Calculated properties

the gas-phase dissociative electron attachment e⁻ + Mg(OiPr)2 → Mg(OiPr) + OiPr⁻ was studied in B2GP-PLYP-D3(BJ)//ωB97X-D3(BJ) (remark: not checked against measurements), where its thermochemical threshold at 0 K equals 2.33 eV.
Within ωB97M-V//ωB97X-D3(BJ), the gas-phase dissociative electron attachment e⁻ + Nb(SiMe3)F4 → Nb(SiMe3)F3 + F⁻ (remark: not checked against measurements) is found to have a thermochemical threshold at 0 K of 2.01 eV.
the gas-phase dissociative electron attachment e⁻ + Y(OH)(OEt)2 → Y(OH)(OEt)⁻ + OEt was studied in ωB97M-V//ωB97X-D3(BJ) (remark: not checked against measurements; a structure keeps a stray imaginary mode), where its thermochemical threshold at 0 K equals 3.97 eV.
Within r²SCAN-D4//ωB97X-D3(BJ), the gas-phase ion-pair formation e⁻ + LaCl3(NMe3) → LaCl3⁻ + NMe3⁺ + e⁻ (remark: not checked against measurements) is found to have a thermochemical threshold at 0 K of 7.41 eV.
Within ωB97M-V//ωB97X-D3(BJ), the gas-phase dissociative electron attachment e⁻ + Se(OH)(OtBu) → Se(OtBu) + OH⁻ (remark: not checked against measurements) is found to have a thermochemical threshold at 0 K of 1.13 eV.
Within r²SCAN-D4//ωB97X-D3(BJ), the gas-phase dissociative ionization e⁻ + Mg(tBu)2 → Mg(tBu) + tBu⁺ + 2 e⁻ (remark: not checked against measurements) is found to have a thermochemical threshold at 0 K of 8.35 eV.
Within r²SCAN-D4//ωB97X-D3(BJ), the gas-phase dissociative ionization e⁻ + Ga(NH2)(NHtBu)2 → Ga(NHtBu)2⁺ + NH2 + 2 e⁻ (remark: not checked against measurements) is found to have a thermochemical threshold at 0 K of 9.38 eV.
Within CCSD(T)//ωB97X-D3(BJ), the gas-phase dissociative ionization e⁻ + CH2NMe2 → NMe2⁺ (rearranged) + CH2 + 2 e⁻ (parent molecule: dimethylaminomethyl radical) (remark: not checked against measurements) is found to have a thermochemical threshold at 0 K of 9.81 eV.
Within r²SCAN-D4//ωB97X-D3(BJ), the gas-phase dissociative electron attachment e⁻ + SbMe2Ph → SbMe2 + Ph⁻ (remark: not checked against measurements) is found to have a thermochemical threshold at 0 K of 1.85 eV.
Within PBE0-D3(BJ)//ωB97X-D3(BJ), the gas-phase dissociative electron attachment e⁻ + CrO2(NEtMe)2 → CrO2(NEtMe) + NEtMe⁻ (remark: not checked against measurements; the double hybrid and the other functionals disagree) is found to have a thermochemical threshold at 0 K of 1.73 eV.
Within PBE0-D3(BJ)//ωB97X-D3(BJ), the gas-phase dissociative ionization e⁻ + MgCp(SiH3) → MgCp + SiH3⁺ + 2 e⁻ (remark: not checked against measurements) is found to have a thermochemical threshold at 0 K of 10.76 eV.
the gas-phase dissociative ionization e⁻ + ScEt2(OH) → ScEt(OH)⁺ + C2H5 + 2 e⁻ was studied in PBE0-D3(BJ)//ωB97X-D3(BJ) (remark: not checked against measurements), where its thermochemical threshold at 0 K equals 8.29 eV.